DFT results

| formula | symmetry | case | theory | work function [eV] |
|---|---|---|---|---|
| Mn2 Ti1 | P63/mmc | (0001) surface plane, top layer a half layer of Mn, then Ti | DFT (r2SCAN) | 3.4 |
| Co2 In5 Zr4 | P2/m | (001) surface plane, top layer In, then Zr | DFT (r2SCAN) | 4.0 |
| Bi1 Nb1 Ti2 | P4/mmm | (001) surface plane, top layer Ti, then Nb | DFT (r2SCAN) | 3.5 |
| Ag1 Cu4 Sm1 | F-43m | (111) surface plane, top layer Ag, then Cu | DFT (r2SCAN) | 4.3 |